Formula & Symmetry & System & Functional & Remark & Result \\
\hline
In2GaBP4 & Pm, #6 & Li_i^× defect, simulation box of 32 atoms & r2SCAN & doubtful: the moment doesn't fit the electron count, so bands are partly filled on this k-mesh & net spin moment of the cell 0.836 μB; largest spin moment on one atom 0.248 μB \\
Li3NbO4 & I-43m & Mo substituting for Nb, 1 in 4 & r2SCAN & - & net spin moment of the cell 1 μB \\
MgB4 (magnesium tetraboride) & Pnma, #62 & Ru_Mg defect, substituted fraction x = 1/8 & TASK & doubtful: the moment doesn't fit the electron count, so bands are partly filled on this k-mesh & net spin moment of the cell 0.905 μB; largest spin moment on one atom 0.814 μB \\
lanthanum yttrium scandium oxide (LaY2Sc3O9) & P1, #1 & Ca_Y defect (site 1 of 2), substituted fraction x = 1/4 & PBEsol & doubtful: it relaxed to a cell whose proportions differ from the given one's by over 8% & net spin moment of the cell 0.999 μB; largest spin moment on one atom 0.218 μB \\
ScSb3Se4Te2 & - & Cd_Sb defect (site 3 of 3) in a sheet, substituted fraction x = 1/6 & PBEsol & doubtful & net spin moment of the cell 0.145 μB; largest spin moment on one atom 0.029 μB \\
In4GaP4As & I-4m2, #119 & V_In^× defect (next to 4 P), simulation box of 30 atoms & r2SCAN & doubtful: the moment doesn't fit the electron count, so bands are partly filled on this k-mesh & net spin moment of the cell 2.468 μB; largest spin moment on one atom 0.422 μB \\
NpSbSe & P4/nmm, #129 & Br_Se defect, substituted fraction x = 1/8 & HSE06 & - & net spin moment of the cell 31.47 μB; largest spin moment on one atom 3.730 μB \\
trirutile-type nickel tantalate & - & Cu_Ni defect, substituted fraction x = 1/4 & r2SCAN & - & net spin moment of the cell 7 μB; largest spin moment on one atom 1.690 μB \\
Fr2TlRhF6 & Fm-3m & Pb substituting for Tl, 1 in 4 & r2SCAN & - & net spin moment of the cell 1 μB; largest spin moment on one atom 0.252 μB \\
PNO & Cc, #9 & F_O defect, substituted fraction x = 1/12 & r2SCAN & - & net spin moment of the cell 1 μB; largest spin moment on one atom 0.163 μB \\
In2Ga2PAs3 & Amm2, #38 & Ti_In defect, substituted fraction x = 1/8 & PBEsol & - & net spin moment of the cell 0.926 μB; largest spin moment on one atom 0.664 μB \\
BaHfS3 (barium hafnium sulfide) & R-3c, #167 & V_S^× defect, simulation box of 30 atoms & PBEsol & doubtful & net spin moment of the cell 0.413 μB; largest spin moment on one atom 0.028 μB \\
magnesium cadmium mercury selenide (Mg2CdHgSe4) & I-42m, #121 & Au_Hg defect, substituted fraction x = 1/4 & HSE06 & doubtful & net spin moment of the cell 1 μB \\
RhTeBr & - & S_Br defect in a sheet, substituted fraction x = 1/12 & PBEsol & - & net spin moment of the cell 1 μB; largest spin moment on one atom 0.242 μB \\
sodium mercury lead antimonide (NaHgPbSb) & F-43m, #216 & Bi_Pb defect, x_Bi = 25% & r2SCAN+rVV10 & doubtful & net spin moment of the cell 0.109 μB; largest spin moment on one atom 0.010 μB \\
copper molybdate-III & - & Se_Cu defect, substituted fraction x = 1/4 & r2SCAN+rVV10 & not the ground state & net spin moment of the cell 1 μB; largest spin moment on one atom 0.500 μB \\
zinc-blende GaAs & F-43m & Ru substituting for Ga, 1 in 16 & rev-vdW-DF2 & doubtful & net spin moment of the cell 0.336 μB; largest spin moment on one atom 0.166 μB \\
Ca2SnO4 & Pbam & Nb substituting for Sn, 1 in 4 & LAK & - & net spin moment of the cell 1 μB; largest spin moment on one atom 0.813 μB \\
Ca9Sn3O2 & P-3m1 & neutral Sn vacancy (site 2 of 2), 28-atom cell & r2SCAN+D3(BJ)-ATM & - & net spin moment of the cell 2 μB; largest spin moment on one atom 0.071 μB \\
fergusonite yttrium orthovanadate & - & Nb_Y defect, substituted fraction x = 1/4 & GAM & - & net spin moment of the cell 1.997 μB; largest spin moment on one atom 0.886 μB \\
yttrium scandium aluminum nitride (YSc2Al3N6) & P-3m1, #164 & Cd_Sc defect, substituted fraction x = 1/8 & r2SCAN+rVV10 & doubtful: the moment doesn't fit the electron count, so bands are partly filled on this k-mesh & net spin moment of the cell 0.847 μB; largest spin moment on one atom 0.106 μB \\
VB2F8 & C2/m, #12 & B_i^× defect, simulation box of 33 atoms & r2SCAN+rVV10 & - & net spin moment of the cell 10 μB; largest spin moment on one atom 2.507 μB \\
barium platinum oxide (Ba4PtO6) & R-3c, #167 & Rh_Pt defect, substituted fraction x = 1/4 & LDA & - & net spin moment of the cell 0.996 μB; largest spin moment on one atom 0.486 μB \\
rubidium silver platinum fluoride (RbAgPtF6) & P312, #149 & O_F defect, x_O = 16.7% & PBEsol & - & net spin moment of the cell 1 μB; largest spin moment on one atom 0.378 μB \\